Computed values

## atomic oxygen on a -3% strained Tc(0001) surface
HSE06 (VASP, free layers: 2, k points: 12, layers: 4) results
adsorption energy of oxygen at a coverage of 1/4 ML: -3.44 eV
ΔWF at 1/4 ML coverage: 0.44 eV

## (101̄2) grain boundary in ruthenium with oxygen occupying interstice 1 and replacing the host atom at the spacious site
DFT (r2SCAN) results
segregation energy per point defect: -1.51 eV
γGB: -1.82 J/m^2
excess volume per unit area: 1.19 angstrom
RA product: 0.885 fΩ m²